Simulation summary

vdW-DF-cx gives Co₂PdAl₄ in Imm2 a density of states within about 0.2 eV of the Fermi level of 0.507 states/eV per atom.